With SevenNet-0 (machine-learned potential), we obtain for orthorhombic La5Bi4As (space group Immm, #71) a bulk modulus of 50 GPa.
Calculations on trigonal SrZn7O8 (space group P3m1, #156) with MACE-MPA-0+D3(BJ) (machine-learned potential) yield a bulk modulus of 119 GPa.
Calculations on hexagonal SnTe2 (space group P63mc, #186) with r2SCAN+D3(BJ) yield a bulk modulus of 32 GPa.
Calculations on MgCd3Po4 (space group P-43m) with PET-MAD-S 1.6+D3(BJ) (machine-learned potential) yield a bulk modulus of 37 GPa.
With SevenNet-l3i5 (machine-learned potential), we obtain for Na2WF6 (space group Immm) a bulk modulus of 52 GPa.
With GGA-PBEsol, we obtain for Cu4S3Se (space group P-4m2) a bulk modulus of 93 GPa.
With GGA-PBEsol, we obtain for tetragonal WCu4 (space group I4/m, #87) a bulk modulus of 201 GPa.
Calculations on tetragonal Pb5CdSe3S3 (space group P4/mmm, #123) with PET-MAD-S 1.6 (machine-learned potential) yield a bulk modulus of 51 GPa.
With SevenNet-l3i5 (machine-learned potential), we obtain for Rb2CdSi (space group Cmcm) a bulk modulus of 16 GPa.
With r²SCAN, we obtain for monoclinic Os2Al3Ga (space group C2, #5) a bulk modulus of 209 GPa.
Calculations on monoclinic PdSnSe4 (space group P21/c, #14) with rev-vdW-DF2 (remark: doubtful: it relaxed to a cell whose proportions differ from the given one's by over 8%) yield a bulk modulus of 58 GPa.
With SevenNet-l3i5 (machine-learned potential), we obtain for trigonal NbCrSi3C5 (space group P3m1, #156) a bulk modulus of 178 GPa.
With MACE-MPA-0 (machine-learned potential), we obtain for tetragonal Sc2MnAgC (space group P4/mmm, #123) a bulk modulus of 74 GPa.
With GFN1-xTB (tight binding), we obtain for orthorhombic In6PAs5 (space group C222, #21) a bulk modulus of 55 GPa.
Calculations on monoclinic CaCdCu4O6 (space group P21/m, #11) with SevenNet-l3i5 (machine-learned potential) yield a bulk modulus of 65 GPa.
With MACE-MPA-0 (machine-learned potential), we obtain for orthorhombic TiTa4 (space group Fmmm, #69) a bulk modulus of 165 GPa.
Calculations on triclinic Ba2Sr2SnS5 (space group P1, #1) (P1 order with 56% unlike pairs) with PET-OMat-S (machine-learned potential) yield a bulk modulus of 37 GPa.
With GGA-PBEsol, we obtain for monoclinic Sr2AuSbO6 (space group C2/m, #12) a bulk modulus of 116 GPa.
Calculations on tetragonal FeIn3 (space group P42/mnm, #136) with HSE (remark: doubtful: a missing or small moment may come from starting with too little spin, or none) yield a bulk modulus of 88 GPa.
Calculations on NiAs-type CrS (space group P63/mmc, #194) (on the lattice of NbS) with r²SCAN yield a bulk modulus of 54 GPa.
With GGA-PBEsol, we obtain for trigonal CaZrSO6 (space group P312, #149) a bulk modulus of 115 GPa.
Calculations on hexagonal PdCN2 (space group P63/mmc, #194) with SevenNet-l3i5 (machine-learned potential) yield a bulk modulus of 127 GPa.
Calculations on tetragonal Pd2AgSb (space group P4/mmm, #123) with BLYP yield a bulk modulus of 91 GPa.
Calculations on tetragonal Mn2Zr2CSn2 (space group I4/mmm, #139) with SevenNet-l3i5 (machine-learned potential) (remark: doubtful: the cell is unstable against strain in DFT) yield a bulk modulus of 138 GPa.